Computed values

Ra4TeSH4 (space group Cmmm) was studied in DFT-r2SCAN, where its ρ_calc equals 6.417 g/cm^3, its average distance from each atom to its closest neighbor equals 2.925 Å, its a equals 6.194 Å, its lattice parameter b equals 14.38 Å, its lattice parameter c equals 6.203 Å and its mean separation ⟨d⟩ between tellurium and its 20 closest neighbors equals 4.026 Å.
A neutral Co-on-Pd antisite in Co3PdNi2 (space group P-6m2) (54-atom cell, from the pure elements) was studied in MACE-MPA-0 (machine-learned potential), where its ΔEf equals -0.45 eV.
InGaAl2P4 (space group Amm2, no. 38) was studied in DFT-r2SCAN, where its a equals 3.945 Å, its lattice parameter b equals 7.902 Å and its lattice parameter c equals 11.14 Å.
Within DFT-PBEsol, La3Au3As2PH3 (space group R3) is found to have a formation enthalpy of -0.85 eV per atom.
Germanium replacing phosphorus (Ge_P) in CsVP2S7 (space group C2, no. 5) (substituted fraction x = 1/6) was studied in optB88-vdW, where its total magnetization of the cell equals 5 μB and its maximum site-projected spin moment equals 1.764 μB.
A neutral platinum antisite on the palladium site (Pt_Pd) (site 1 of 2) in CrPtPd6 (space group P4/mmm, no. 123) (simulation box of 32 atoms) was studied in DFT-PBEsol (remark: doubtful), where its total magnetization of the cell equals 7.115 μB.
Within DFT-r2SCAN, a neutral Hg interstitial in MgHg6Te7 (space group Cm) (42-atom cell) is found to have a maximum host-atom displacement of 0.803 Å.
A film with its surfaces parallel to the (10-10) planes of NiGe (~10 Å thick, outermost Ni replaced by Pd) was studied in DFT-r2SCAN, where its WF equals 4.68 eV.